Simulation summary

W$_2$S$_3$O$_3$ (space group No. 12) by PBEsol → E$_f$ -1.1 eV per atom